DFT results

rhombohedral Y3Mg2N4Cl (R-3m)
functional: r²SCAN
r2SCAN electronic dielectric constant: 6.51

raspite (PbWO4) (P21/c)
functional: r²SCAN
r2SCAN electronic dielectric constant: 4.71
measured: PbWO4 (I41/a): electronic permittivity 4.3 (single crystal, in the basal plane, 293 K, infrared reflectivity oscillator fit)

cubic LiCuS (F-43m)
functional: r²SCAN
r2SCAN electronic dielectric constant: 6.46

hexagonal KLiSiF6 (P63mc)
functional: r²SCAN
r2SCAN electronic dielectric constant: 1.85

monoclinic GaSeBr (P21/c)
functional: r²SCAN
r2SCAN electronic dielectric constant: 4.82

LiBeBO3 (Cc)
functional: r²SCAN
r2SCAN electronic dielectric constant: 2.84

KPdPS4 (P42/mnm)
functional: r²SCAN
r2SCAN electronic dielectric constant: 4.14

monoclinic LiBiP2O7 (C2)
functional: r²SCAN
r2SCAN electronic dielectric constant: 3.33

monoclinic Sr2CaBr6 (P21/c)
functional: r²SCAN
r2SCAN electronic dielectric constant: 3.20

triclinic NbIBr3 (P-1)
functional: r²SCAN
r2SCAN electronic dielectric constant: 5.98

rhombohedral BiSnI2 (R-3m)
functional: r²SCAN
r2SCAN electronic dielectric constant: 10.07

orthorhombic TlCaCl3 (Pnma)
functional: r²SCAN
r2SCAN electronic dielectric constant: 3.27

tetragonal CsCdBrCl2 (P4/mmm)
functional: r²SCAN
r2SCAN electronic dielectric constant: 3.37

PbSb2O6-type SrSb2O6 (P-31m)
functional: r²SCAN
r2SCAN electronic dielectric constant: 3.24

trigonal Cs3Bi2Cl9 (P-3m1)
functional: r²SCAN
r2SCAN electronic dielectric constant: 3.31

Y3Zn3N5 (R3m)
functional: r²SCAN
r2SCAN electronic dielectric constant: 7.90

trigonal MgSO4 (P3121)
functional: r²SCAN
r2SCAN electronic dielectric constant: 2.18

orthorhombic CsCuTe (Cmcm)
functional: r²SCAN
r2SCAN electronic dielectric constant: 4.22

orthorhombic TlTaO4 (Pnc2)
functional: r²SCAN
r2SCAN electronic dielectric constant: 5.45

tetragonal BaLu2PtO5 (P4/mbm)
functional: r²SCAN
r2SCAN electronic dielectric constant: 5.16

rhombohedral Cs2OsO4Cl2 (R3m)
functional: r²SCAN
r2SCAN electronic dielectric constant: 2.54

rhombohedral CaHf3Se6Cl2 (R-3m)
functional: r²SCAN
r2SCAN electronic dielectric constant: 7.29

Na2Tl4SCl4 (P4/mnc)
functional: r²SCAN
r2SCAN electronic dielectric constant: 5.34

triclinic BaSO4 (P-1)
functional: r²SCAN
r2SCAN electronic dielectric constant: 2.80

tetragonal CsSr2Br4Cl (I4/mcm)
functional: r²SCAN
r2SCAN electronic dielectric constant: 3.08

rhombohedral Cd2TeSe (R3m)
functional: r²SCAN
r2SCAN electronic dielectric constant: 7.22

c-ZrO2
functional: r²SCAN
r2SCAN electronic dielectric constant: 5.32
measured: electronic permittivity 4.8 (cubic)

rhombohedral Al3RhO6 (R3)
functional: r²SCAN
r2SCAN electronic dielectric constant: 4.17

monoclinic Bi2CdS4 (C2/m)
functional: r²SCAN
r2SCAN electronic dielectric constant: 10.25

orthorhombic Li5CuN2 (Pmmm)
functional: r²SCAN
r2SCAN electronic dielectric constant: 7.45

tetragonal InTcO4 (I41/a)
functional: r²SCAN
r2SCAN electronic dielectric constant: 9.23

tetragonal CsLa2Br4Cl (I4/mcm)
functional: r²SCAN
r2SCAN electronic dielectric constant: 10.19